Within r2SCAN+rVV10, the reaction Ge2H6(g) → GeH3* + GeH3* (dissociative adsorption) at two bonded surface atoms (bare Si and bare Si) on otherwise H-terminated Si(110) (cell cross-section 1.25 nm² parallel to the surface) (remark: not checked against measurements) is found to have a pre-reaction adsorption energy, negative when bound of -0.54 eV and a ΔE_rxn from the separated reactants to the product, at the most favourable site found of -2.57 eV. NH2NH adsorbed on Rh(111) precovered with 2.0 CH2CHCH2 per nm² (1.01 nm² cell) was studied in r2SCAN+rVV10//rev-vdW-DF2 (remark: the same calculation in rev-vdW-DF2 missed its lab check on clean surfaces; the slab's lower magnetic state isn't used), where its energy of formation from NH3(g) and H2(g) equals 0.73 eV and its change in adsorption energy relative to the clean surface (positive = weaker binding) equals 0.31 eV.